ordered Pt2Ge0.5Si0.5 (space group Pmn21) was studied in DFT (PBEsol), where its volumetric mass density equals 16.38 g/cm3, its average nearest-neighbour interatomic distance equals 2.404 angstrom, its cell length a equals 3.537 angstrom, its b-axis lattice constant equals 6.575 angstrom, its c lattice constant equals 7.679 angstrom and its average distance from the Pt site to its 13 nearest neighbors equals 2.878 angstrom.
ordered InSe0.75S0.25 (space group P3m1) was studied in PET-MAD-S 1.6+D3(BJ) (machine-learned potential), where its G_VRH equals 16.05 GPa, its E_VRH equals 40.93 GPa, its elastic stiffness coefficient c11 equals 72.02 GPa, its elastic stiffness coefficient c12 equals 25.63 GPa, its elastic stiffness coefficient c13 equals 13.43 GPa and its elastic stiffness coefficient c33 equals 39.68 GPa.
ordered Sn0.0625Ge0.5625Si0.375 (space group P3m1) (-0.5% uniaxial strain along [0001]) was studied in DFT (PBE), where its mean lateral strain ε_lat equals 0.075 %.
CaCd3Zn2O6 (space group P3m1) was studied in MACE-MPA-0 (machine-learned potential) (remark: without LO-TO splitting), where its highest optical phonon frequency at Γ equals 517 1/cm.
Within SevenNet-l3i5 (machine-learned potential), ZnGePAs (space group I212121) (-2% uniaxial strain along [010]) is found to have an average volume per atom of 22 A^3/atom.
An ultrathin sheet of ordered SiAs0.5P0.5 (+1% biaxial strain in its plane) was studied in DFT (PBE), where its average nearest-neighbour interatomic distance equals 2.321 angstrom, its thickness excluding van der Waals radii equals 4.750 angstrom, its shortest Si–X distance (X in the first shell) equals 2.276 angstrom and its distance from Si to its farthest first-shell neighbor equals 2.444 angstrom.
Within r2SCANh, GeMoN2F4 (space group Amm2) is found to have a theoretical bandgap of 3.7 eV.
KNaH2S2 (space group Pm) (-0.5% biaxial strain in the (001) plane) was studied in r2SCAN meta-GGA, where its static dielectric constant ε0 equals 11.
NaGaF4 (space group R-3m) was studied in DFT-LDA (remark: doubtful), where its hole effective mass (harmonic mean over directions) equals 3.521 m0.
InGa2AlO6 (space group R3) was studied in r2SCAN meta-GGA, where its electron effective mass m* equals 0.28 m0.
ordered AlAs0.5P0.5 (space group P-4m2) (-0.5% uniaxial strain along [110]) was studied in DFT (PBE), where its static dielectric constant ε0 equals 11.
Within DFT (PBEsol), ordered Ge0.75Si0.25O2 (space group R-3) (-1.2% biaxial strain in the (0001) plane) is found to have a lattice strain Δd/d0 of the (0001) planes of 0.702 %.
MgCuPCl (space group Pmm2) was studied in DFT (PBE), where its distance from Mg to its farthest first-shell neighbor equals 2.501 angstrom.
MoRu (space group P4/mmm) was studied in PET-OMat-S (machine-learned potential) (remark: without LO-TO splitting), where its highest optical phonon frequency at Γ equals 198 1/cm.
GeSi5 (space group C2/m) (+3.6% biaxial strain in the (100) plane) was studied in DFT (PBEsol), where its distance from Ge to its farthest first-shell neighbor equals 2.447 angstrom and its lattice strain Δd/d0 of the (100) planes equals -2.509 %.
Within r2SCAN meta-GGA, CsKGe2Br6 (space group Pm) is found to have an average volume per atom of 37 A^3/atom.